When the Ru2Si/Si(111) interface, with Cl segregation is calculated with r2SCAN with HSE06 band edges (remark: this method failed its lab check), the electron barrier is 0.51 eV and the hole barrier is 0.61 eV.